Simulation summary

N₂H₄ adsorbed on Mo(321) with an Br precoverage of 6.3 nm⁻² (surface cell area 1.11 nm²) was studied in rev-vdW-DF2, where its shortest N-Mo distance (adsorbate N, surface Mo) equals 2.27 Å, its nitrogen–hydrogen bond length in the adsorbate equals 1.03 Å and its N-N bond length of the adsorbed species equals 1.47 Å.